Computed values

Crystal	Space group	System	Method	Remark	Net spin moment of the cell [μB]	Largest spin moment on one atom [μB]
Ni2SiO4	Fd-3m	Ti substituting for Si, 1 in 4	LDA+U	-	16	1.716
Ba<sub>3</sub>SiO<sub>5</sub>	P-43m	aluminum-on-silicon substitution, site fraction 1/4	GGA-PBEsol	-	1	0.222
Mn<sub>2</sub>Sr<sub>2</sub>OSe<sub>2</sub>F<sub>2</sub>	I4/mmm	chlorine-on-selenium substitution, site fraction 1/8	r²SCAN	doubtful	0.000	4.098
UWB4	Cmmm	Sr substituting for U, 1 in 4	GGA-PBEsol	doubtful	2.403	0.706
NiLaO<sub>6</sub>At	P312	zirconium-on-lanthanum substitution, site fraction 1/6	DFT-LDA	doubtful: the moment doesn't fit the electron count, so bands are partly filled on this k-mesh	0.882	0.097
MgFeAlO<sub>4</sub> (magnesium iron aluminum oxide)	Imma	neutral iron-on-magnesium antisite defect, 28 atoms/cell	GGA-PBEsol	-	0.000	3.858
Cu2MnZrS4	Fmm2	Fe substituting for Mn, 1 in 4	GGA-PBEsol	-	1	3.885
Ti<sub>2</sub>VO<sub>6</sub> (titanium vanadium oxide)	P4<sub>2</sub>/mnm	neutral titanium vacancy defect, 36 atoms/cell	GAM	-	0.000	0.000
AgAlS2	P3m1	Pt substituting for Al, 1 in 9	TASK	-	1	0.442
AgInSe<sub>2</sub> (silver indium selenide)	R-3m	manganese-on-silver substitution, 14.3% Mn substitution	MS-B86bl	doubtful: the moment doesn't fit the electron count, so bands are partly filled on this k-mesh	4.988	4.427
CoPO<sub>4</sub>	Pnma	arsenic-on-phosphorus substitution, 12.5% As substitution	mBEEF	not the ground state; doubtful: the moment doesn't fit the electron count, so bands are partly filled on this k-mesh	29.15	3.051
KNaRu<sub>2</sub>O<sub>6</sub> (potassium sodium ruthenium oxide)	C2/c	lithium-on-sodium substitution, 16.7% Li substitution	r²SCAN	not the ground state	12	0.483
thortveitite-type Sc<sub>2</sub>Ge<sub>2</sub>O<sub>7</sub>	-	cobalt-on-germanium substitution, site fraction 1/8	r²SCAN	-	5	3.092
Ca4Hf4O11	Pm	La substituting for Hf (6-fold site), 1 in 8	OFR2	-	1	0.097
Ga3AlP4	P3m1	neutral Ga-on-P antisite (site 3 of 8), 48-atom cell	GGA-PBEsol	doubtful	0.108	0.012
CsBr<sub>3</sub> (cesium bromide)	Pnma	selenium-on-bromine substitution (4-fold site), site fraction 1/24	r2SCAN+D3(BJ)	-	1	0.421
Sr3CoRuO6	R-3c	Fe substituting for Ru, 1 in 4	vdW-DF-C09	doubtful: the moment doesn't fit the electron count, so bands are partly filled on this k-mesh	17.71	2.579
NiMn<sub>2</sub>O<sub>4</sub> (nickel manganese oxide)	Imma	neutral nickel vacancy defect, 28 atoms/cell	GGA-PBEsol	doubtful: the cell isn't fully relaxed	0.342	3.672
Na<sub>3</sub>PuO<sub>4</sub> (sodium plutonium oxide)	Fmmm	cerium-on-plutonium substitution, site fraction 1/4	r²SCAN	-	8	3.163
beta-As<sub>2</sub>Te<sub>3</sub>	-	manganese-on-arsenic substitution, site fraction 1/14	GGA-PBEsol	-	4	4.051
Rb<sub>2</sub>CrH<sub>5</sub> (rubidium chromium hydride)	P4/mmm	cobalt-on-chromium substitution, site fraction 1/4	r²SCAN	not the ground state	9	2.369
SrCaSi (strontium calcium silicide)	P31m	gallium-on-silicon substitution (next to 6 Ca and 3 Sr), site fraction 1/9	GGA-PBEsol	doubtful	0.160	0.005
Ba<sub>2</sub>LaTaO<sub>6</sub> (barium lanthanum tantalum oxide)	R-3	lutetium-on-tantalum substitution, site fraction 1/4	GGA-PBEsol	doubtful: the moment doesn't fit the electron count, so bands are partly filled on this k-mesh	1	0.155
Ti-Al compound Ti<sub>3</sub>Al	P6<sub>3</sub>/mmc	copper-on-aluminum substitution, site fraction 1/12	DFT-LDA	doubtful: the moment doesn't fit the electron count, so bands are partly filled on this k-mesh	0.506	0.036